Calculated properties

compound & space group & system & theory & result \\
\hline
NpSi₃ & #123 & Ti_Np, on 1 of 8 sublattice sites & DFT (PBEsol) & substitution energy E_sub 0.64 eV \\
Cs2MnBr6 & Fm-3m & - & PET-OMat-S (machine-learned potential) & lowest q = 0 optical phonon frequency ν_opt (minus sign if imaginary) 31.13 cm-1 \\
full-Heusler Co₂FeAl & - & Cu_Fe, on 1 of 8 sublattice sites & PBEsol+DMFT & maximum dynamically screened moment of a d shell in the paramagnetic state 2.562 Bohr magnetons; maximum instantaneous local moment of a d shell 2.776 Bohr magnetons \\
Ir₅InGa₄ & #123 & - & DFT (PBEsol) & bulk modulus B_0 230 GPa \\